First-principles data

compound  system  functional  remark  result
a 3-layer stack of WSe2 in AbA CaC AbA stacking  sites lettered from the bottom, anions in capitals  r2SCAN+rVV10  not checked against measurements  Γ-point valence band edge referenced to the upper vacuum level -5.153 eV; layer 1 character of the valence-band maximum (bottom layer = 1) 22 %; layer 2 character of the valence-band maximum (bottom layer = 1) 56 %; layer 3 character of the valence-band maximum (bottom layer = 1) 22 %; CBM at 0.53 of Γ→K vs. vacuum (top surface) -3.779 eV; wavefunction weight on layer 1 from the bottom at the conduction band edge Ec 22 %
few-layer MoSe₂ (5 layers, stacked AbA CaC AbA CaC AbA)  stacking listed bottom to top, anions in uppercase  LDA  not checked against measurements  VB edge position relative to E_vac on the upper side -5.211 eV; vacuum-aligned CBM (top-side vacuum reference) -4.389 eV
a parallel bilayer of HfS2 on ZrS2 in AbC BcA stacking  sites lettered from the bottom, anions in capitals, strained to a common lattice  rev-vdW-DF2  not checked against measurements  VB edge position relative to E_vac on the upper side -6.517 eV; vacuum-aligned CBM (top-side vacuum reference) -5.555 eV
vertical heterostructure of bottom WS₂ (AbA), middle MoS₂ (BcB) and top WS₂ (CaC) monolayers  stacking notation starts at the bottom, capitals mark anions, common in-plane lattice imposed on the layers  rev-vdW-DF2  not checked against measurements  VB edge position relative to E_vac on the upper side -5.557 eV; vacuum-aligned CBM (top-side vacuum reference) -4.465 eV
2L GaSe in the parallel AbbA BccB structure  stacking listed bottom to top, anions in uppercase  optB86b-vdW  not checked against measurements  VB edge position relative to E_vac on the upper side -5.650 eV; vacuum-aligned CBM (top-side vacuum reference) -4.192 eV
bilayer van der Waals heterostructure of SnS₂ on GaSe with parallel AbbA BcA stacking  stacking notation starts at the bottom, capitals mark anions, common in-plane lattice imposed on the layers  HSE06 on r2SCAN+rVV10 geometries  not checked against measurements  VB maximum position w.r.t. the vacuum above the slab (at 0.24 of the Γ→K segment) -6.369 eV; layer 1 character of the valence-band maximum (bottom layer = 1) 93 %; layer 2 character of the valence-band maximum (bottom layer = 1) 7 %; CBM at M vs. vacuum (top surface) -5.023 eV; wavefunction weight on layer 1 from the bottom at the conduction band edge Ec 2 %; wavefunction weight on layer 2 from the bottom at the conduction band edge Ec 98 %
AbA-BcB-CbC-BaB-stacked 4-layer MoS₂  stacking listed bottom to top, anions in uppercase  r2SCAN+rVV10  not checked against measurements  Γ-point valence band edge referenced to the upper vacuum level -5.601 eV; layer 1 character of the valence-band maximum (bottom layer = 1) 7 %; layer 2 character of the valence-band maximum (bottom layer = 1) 34 %; layer 3 character of the valence-band maximum (bottom layer = 1) 43 %; layer 4 character of the valence-band maximum (bottom layer = 1) 15 %; K-point conduction-band minimum (CBM) measured from the upper-surface vacuum level -4.494 eV
stack of MoSe2, MoSe2 and WSe2 (bottom to top) in AbA BcB CbC stacking  stacking notation starts at the bottom, capitals mark anions, common in-plane lattice imposed on the layers  LDA  not checked against measurements  VB edge position relative to E_vac on the upper side -5.181 eV; vacuum-aligned CBM (top-side vacuum reference) -4.232 eV